hexagonal Hf2S in P6_3/mmc, No. 194, Ir(Hf), 1 out of 16
functional: DFT (PBEsol)
density of states within about 0.4 eV of the Fermi energy: 0.489 states/eV per atom

tetragonal U2Pt2In in P4_2/mnm, No. 136
functional: DFT (PBEsol)
density of states within about 0.4 eV of the Fermi energy: 2.064 states/eV per atom
spin polarization P close to the Fermi level: 45.64 %
largest single-site spin moment (m_max): 1.507 μB

Ir5Co9 in P3m1, Ni substituting for Ir (site 5 of 5), 20% Ni
functional: DFT (PBEsol)
density of states within about 0.4 eV of the Fermi energy: 1.195 states/eV per atom
spin polarization P close to the Fermi level: -16.66 %
total spin moment ms of the cell: 15.71 μB
largest single-site spin moment (m_max): 1.738 μB

monoclinic Hf5CrN6 in P2/m, No. 10, V(Hf)⁰ (site 1 of 3), simulation box of 24 atoms
functional: hybrid DFT (HSE06)
density of states within about 0.4 eV of the Fermi energy: 0.179 states/eV per atom
spin polarization P close to the Fermi level: -14.42 %
total spin moment ms of the cell: 4.769 μB
largest single-site spin moment (m_max): 2.415 μB

orthorhombic Hf3AlN in Cmcm, No. 63, Ca(Hf) (14-fold site), dopant: Ca, 16.7%
functional: LAK
density of states within about 0.4 eV of the Fermi energy: 0.471 states/eV per atom

beta-CoAl, Mn(Al), 1 out of 16
functional: DFT (LDA)
density of states within about 0.4 eV of the Fermi energy: 0.525 states/eV per atom
spin polarization P close to the Fermi level: 13.94 %
total spin moment ms of the cell: 4.64 μB
largest single-site spin moment (m_max): 2.966 μB

monoclinic NbMoSe4 in C2/m, No. 12
functional: rVV10
density of states within about 0.4 eV of the Fermi energy: 0.604 states/eV per atom

monoclinic WSn3S5Se3 in Cm, No. 8, W(i)⁰, simulation box of 24 atoms
functional: r²SCAN-L
density of states within about 0.4 eV of the Fermi energy: 0.317 states/eV per atom

cubic In3Te4 in P-43m, No. 215, Pb(In), 1 out of 12
functional: DFT (r2SCAN)
density of states within about 0.4 eV of the Fermi energy: 0.432 states/eV per atom

hexagonal Ca6PdSb2 in P-62m, No. 189, Bi(Sb), 1 out of 6
functional: rMS-RPBEl
density of states within about 0.4 eV of the Fermi energy: 0.572 states/eV per atom

L21 MnCo2Al, Pb(Mn), 1 out of 8
functional: DFT (r2SCAN)
density of states within about 0.4 eV of the Fermi energy: 0.673 states/eV per atom
spin polarization P close to the Fermi level: 8.29 %
total spin moment ms of the cell: 33.25 μB
largest single-site spin moment (m_max): 3.117 μB

tetragonal Pt3Al in P4/mbm, No. 127, Mg(Al), 1 out of 8
functional: GAM
density of states within about 0.4 eV of the Fermi energy: 0.615 states/eV per atom

rhombohedral BaLaTe2 in R-3m, No. 166
functional: hybrid DFT (HSE06)
remark: doubtful
density of states within about 0.4 eV of the Fermi energy: 0.386 states/eV per atom

TaMoC2 in P-3m1
functional: DFT (PBEsol)
density of states within about 0.4 eV of the Fermi energy: 0.564 states/eV per atom

tetragonal Sc2Ti2BiSb in I4mm, No. 107, Sb(Ti)⁰, simulation box of 30 atoms
functional: MS-B86bl
density of states within about 0.4 eV of the Fermi energy: 0.945 states/eV per atom

monoclinic MnCoFe2Pt4Pd2Ni2 in Pm, No. 6
functional: DFT (r2SCAN)
density of states within about 0.4 eV of the Fermi energy: 0.711 states/eV per atom
spin polarization P close to the Fermi level: -48.07 %
largest single-site spin moment (m_max): 3.880 μB